DFT results

Q: What does MACE-MPA-0 (machine-learned potential) give for LaMn2Sb2 (P-3m1)?
A: The bulk modulus K is 39 GPa.